Computed values

compound  method  remark  distance to the nearest Nb atom (at the easiest hop's saddle) [Å]  height above the clean surface's outermost atom (at the easiest hop's saddle) [Å]  Bader charge (at the easiest hop's saddle) [e]  magnitude of its Hirshfeld spin moment (at the easiest hop's saddle) [μB]
adsorbed W monomer on a pseudomorphic Nb double layer on Mo(110)  r2SCAN+rVV10  the added element's arrangement is assumed  2.41  1.80  -0.53  0.00